HISS predicts that molecular N2 trapped interstitially in an amorphous In/Ga/Zn oxide, In:Ga:Zn = 1:3:2 (E_F at the conduction band minimum, N2 gas reservoir, average for sites adjoining voids) (remark: a learned potential made the glass; not checked against measurements; without dispersion) has an E_f (q = 0) of 1.19 eV.
RPBE//rev-vdW-DF2 gives CH3N(CH)CH3 adsorbed on the Co(0001) surface (remark: the same calculation in rev-vdW-DF2 missed its lab check) a formation energy relative to CH4(g), NH3(g) and H2(g) of 4.27 eV.